Computed values

H/Si0.5Ge0.5(100)-(2×1) at a coverage of one H on each dimer atom, etch step (*Ge)2(*SiH)Ge• + HBr(g) → (*Ge)2(*SiH)GeBr + H(g) (the dangling bond taking Br from HBr), periodic slab with a lateral area of 1.22 nm² by r2SCAN+rVV10 (remark: one random arrangement of the alloy) => length of the new Ge-Br bond in the product 2.35 Å